ScAlGa6O12 (P1, no. 1), +1.5% biaxial strain in the (001) plane, other dimensions held by DFT-HSE06 => calculated bandgap 4.01 eV
InGa2AlO6 (R3, no. 146) by HSE06@PBE => calculated bandgap 4.00 eV
In3GaTeSe3 (P3m1, no. 156) by PBE0 => calculated bandgap 1.65 eV
gamma-InSe, +0.8% uniaxial strain along [11-20] by HSE06+D3(BJ)-ATM => calculated bandgap 0.95 eV; vs experiment: unstrained InSe (rhombohedral, R3m): band gap = 1.32 eV (indirect)